Simulation summary

Within r2SCAN+D3(BJ), CdI2-type SiS2 (+3% biaxial strain in the (0001) plane) is found to have a calculated band gap of 1.37 eV.

SnCd4Se2Te3 [R3m] was studied in AM05, where its calculated band gap equals 0.00 eV.

Mg2TiO4 [C2/m] (on the lattice of Mg2HfO4) was studied in HSE06, where its calculated band gap equals 4.21 eV.

Within HISS, RuPd2NiGe2 [P-4m2] (+1% uniaxial strain along [001]) is found to have a calculated band gap of 0.00 eV.

AgZrZnSn [Pmmm] was studied in SOGGA, where its calculated band gap equals 0.00 eV.

Within revM06, ordered Hf0.5Zr0.5O2 [Cmmm] (at 12 GPa) is found to have a calculated band gap of 7.60 eV.

Rb2CrCl4 [I4/mmm] was studied in r²SCAN, where its calculated band gap equals 0.00 eV.

Within HSE06, PbGe2Si5 [Cm] is found to have a calculated band gap of 0.48 eV.